crystal, case, theory, remark, result
amorphous Al2O3 with 7.2 OH per nm², "inhibitor layer of ethanethiol (bound by EtSH + OH* → C2H5S* + H2O), 1.11 nm² cell", rev-vdW-DF2//r²SCAN+rVV10, r2SCAN+rVV10 missed its lab check on layers' densities and losses; one patch of a glass that a learned potential made; the full layer is unfavourable at 200 °C and 100 Pa; the slab has a lower form, reaction energy per added molecule from 3.6 to 4.5 per nm² 0.24 eV; reaction energy per added molecule from 4.5 to 5.4 per nm² 0.78 eV
clean (111) surface of copper, "inhibitor layer of N,N-dimethylaniline (bound by PhNMe2 → C8H10N* + ½ H2), slab cell with a surface area of 1.48 nm²", r²SCAN+rVV10, this method missed its lab check on layers' densities and losses; this layer may not form, reaction energy per added molecule from 0 to 0.7 per nm² -0.45 eV; reaction energy per added molecule from 0.7 to 1.3 per nm² -0.31 eV
amorphous SiO₂ surface bearing 4.1 OH groups per nm², "inhibitor layer of 1,3-dimethylimidazol-2-ylidene (bound by IMe + H* → C5H9N2*), slab cell with a surface area of 1.45 nm²", r²SCAN+rVV10, this method missed its lab check on layers' densities and losses; one more molecule would fit; one patch of a glass that a learned potential made; the slab has a lower form, reaction energy per added molecule from 0 to 0.7 per nm² -2.24 eV; reaction energy per added molecule from 0.7 to 1.4 per nm² -1.57 eV
amorphous HfO₂ surface bearing 6.7 OH groups per nm², "inhibitor layer of acetic acid (bound by AcOH + OH* → C2H3O2* + H2O), slab cell with a surface area of 1.19 nm²", ωB97M-V//r²SCAN+rVV10, r2SCAN+rVV10 missed its lab check on layers' densities and losses; one patch of a glass that a learned potential made, reaction energy per added molecule from 5 to 5.9 per nm² -0.21 eV; reaction energy per added molecule from 5.9 to 6.7 per nm² 0.13 eV
pristine (0001) facet of Ru, "ordered monolayer of the thiol C10H5F17S (R-SH → RS* + ½ H2, R = 1H,1H,2H,2H-perfluorodecyl)", r²SCAN+rVV10 on rev-vdW-DF2 geometries, "not checked against measurements; a small difference, which magnifies errors", "ΔE per added molecule (2.27 → 2.65 molecules/nm², ΔE < 0 favorable) -3.4 eV; ΔE per added molecule (2.65 → 3.17 molecules/nm², ΔE < 0 favorable) -3.1 eV"
clean (100) surface of TiN, "inhibitor layer of hexafluoroacetylacetone (enol) (bound by Hhfac → C5HO2F6* + ½ H2), slab cell with a surface area of 1.78 nm²", RPBE//r²SCAN+rVV10, r2SCAN+rVV10 missed its lab check on layers' densities and losses; its electronic state is in doubt; the full layer is bonded otherwise than a lone molecule, reaction energy per added molecule from 2.2 to 2.8 per nm² -0.25 eV; reaction energy per added molecule from 2.8 to 3.4 per nm² 4.33 eV
amorphous TiO₂ surface bearing 4.1 OH groups per nm², "inhibitor layer of aniline (bound by aniline + OH* → C6H6N* + H2O), slab cell with a surface area of 1.46 nm²", HSE06-D3(BJ)//r²SCAN+rVV10, r2SCAN+rVV10 missed its lab check on layers' densities and losses; one patch of a glass that a learned potential made; the full layer is unfavourable at 200 °C and 100 Pa, reaction energy per added molecule from 2 to 2.7 per nm² 0.41 eV; reaction energy per added molecule from 2.7 to 3.4 per nm² 0.50 eV
pristine (0001) facet of Co, "ordered monolayer of the carboxylic acid C7H6O2 (R-COOH → RCOO* + ½ H2, R = phenyl)", rev-vdW-DF2, "not checked against measurements; a small difference, which magnifies errors", "ΔE per added molecule (3.17 → 3.81 molecules/nm², ΔE < 0 favorable) -1.8 eV; ΔE per added molecule (3.81 → 4.76 molecules/nm², ΔE < 0 favorable) -1.8 eV"
pristine m-ZrO₂(-111), "ordered monolayer of the phosphonic acid C2H7O3P (R-PO(OH)2 → RPO3H* + H*, R = ethyl, H* on a surface anion)", rev-vdW-DF2, "not checked against measurements; a small difference, which magnifies errors; at one density or more, a proton has passed between the heads, so the equation gives their average form; at one density or more, protons moved, so the layer isn't quite the equation's product", "ΔE per added molecule (2.25 → 4.51 molecules/nm², ΔE < 0 favorable) -2.0 eV"
clean (110) surface of tungsten, "inhibitor layer of butanoic acid (bound by nPrCOOH → C4H7O* + O* + ½ H2), slab cell with a surface area of 1.48 nm²", optB88-vdW//r²SCAN+rVV10, r2SCAN+rVV10 missed its lab check on layers' densities and losses; the first product reacted further, reaction energy per added molecule from 0 to 0.7 per nm² -3.81 eV; reaction energy per added molecule from 0.7 to 1.3 per nm² -4.05 eV; reaction energy per added molecule from 1.3 to 2 per nm² -3.99 eV; reaction energy per added molecule from 2 to 2.7 per nm² -3.66 eV; reaction energy per added molecule from 2.7 to 3.4 per nm² -2.78 eV; reaction energy per added molecule from 3.4 to 4 per nm² -2.64 eV
bare Mo(110), "inhibitor layer of butanoic acid (bound by nPrCOOH → C4H7O* + O* + ½ H2), 1.54 nm² cell", RPBE//r²SCAN+rVV10, r2SCAN+rVV10 missed its lab check on layers' densities and losses; the first product reacted further, reaction energy per added molecule from 3.9 to 4.6 per nm² 0.14 eV
"native cobalt oxide, modelled as wurtzite CoO(0001) with 5.7 bridging OH/nm²", "inhibitor layer of (dimethylamino)trimethylsilane (bound by SiMe3(NMe2) + H* → SiC3H9* + C2H7N), slab cell with a surface area of 1.40 nm²", HSE06-D3(BJ)//r²SCAN+rVV10, r2SCAN+rVV10 missed its lab check on layers' densities and losses; this layer may not form, reaction energy per added molecule from 0 to 0.7 per nm² -0.98 eV; reaction energy per added molecule from 0.7 to 1.4 per nm² -0.98 eV; reaction energy per added molecule from 1.4 to 2.1 per nm² -1.20 eV; reaction energy per added molecule from 2.1 to 2.8 per nm² -1.32 eV; reaction energy per added molecule from 2.8 to 3.6 per nm² 0.96 eV
β-Si3N4(0001) with 6.0 OH and 6.0 NH per nm², "ordered monolayer of the silanetriol C2H8O3Si (O-H* + R-Si(OH)3 → O-Si(OH)2R* + H2O, R = ethyl)", rev-vdW-DF2, "not checked against measurements; the silanes aren't cross-linked; a small difference, which magnifies errors", "ΔE per added molecule (2.00 → 4.00 molecules/nm², ΔE < 0 favorable) -0.5 eV"